Calculated properties

CsBaCl$_3$ (Cmcm) / DFT-PBE / net magnetization 0.00 μ_B/atom
Mg2CrN3 (Cmc21) / DFT-r2SCAN / net magnetization 0.17 μ_B/atom